r2SCAN run on HfZrMnFe (F-43m, cubic) finished: sizes of spin moments (with spin-orbit coupling, Hf) = 0.50 μB, sizes of spin moments (with spin-orbit coupling, Zr) = 0.55 μB, sizes of spin moments (with spin-orbit coupling, Mn) = 3.44 μB, sizes of spin moments (with spin-orbit coupling, Fe) = 2.30 μB, net spin moment (with spin-orbit coupling) = 3.74 μB per formula unit
r2SCAN run on Ca2CoIr3 (R-3m) finished: sizes of spin moments (with spin-orbit coupling, Co) = 1.61 μB, sizes of spin moments (with spin-orbit coupling, Ir) = 0.08 μB, net spin moment (with spin-orbit coupling) = 1.56 μB per formula unit
r2SCAN run on Na2Ca2ReO6 (C2/m, monoclinic) finished: sizes of spin moments (with spin-orbit coupling, Re) = 0.42 μB
r2SCAN run on PbNiIO6 (P312) finished: sizes of spin moments (with spin-orbit coupling, Ni) = 0.89 μB, net spin moment (with spin-orbit coupling) = 1.00 μB per formula unit